Calculated properties

According to transition-state theory on r²SCAN+rVV10 (no better than guessing on published processes), the initial uptake of bis(ethylbenzene)molybdenum after the inhibitor 3-hexyne (100 Pa; a layer with a one-molecule gap in each cell wherever it stays) on bare TiN(100) surface versus an amorphous Al2O3 surface with 7.2 OH per nm² (under 10 Pa of precursor) (remark: this method missed its lab check on sticking probabilities; first steps on ideal surfaces, not a film's selectivity; one patch of a glass that a learned potential made; the limits are for a further step that takes 1 s or no time; the slab has a lower form; this approach missed its lab check on selectivity; uptake on Al2O3 may be too low; uptake on TiN(100) is rough) has a log₁₀ of uptake rate on TiN(100) over Al2O3 (lower limit, 250 °C) of 0.0, a log₁₀ of uptake rate on TiN(100) over Al2O3 (lower limit, 350 °C) of 0.1, an upper-bound log10 uptake-rate ratio TiN(100)/Al2O3 at 250 °C of 2.8 and an upper-bound log10 uptake-rate ratio TiN(100)/Al2O3 at 350 °C of 4.7.